formula	case	theory	remark	shortest bond from adsorbate H to surface Mo [Å]	H-H bond length within the adsorbate [Å]
H2 adsorbed on Mo(110) precovered with 2.3 acac per nm²	1.75 nm² cell, acac: acetylacetonate	rev-vdW-DF2	the layer has a lower arrangement that the search missed	1.87	0.90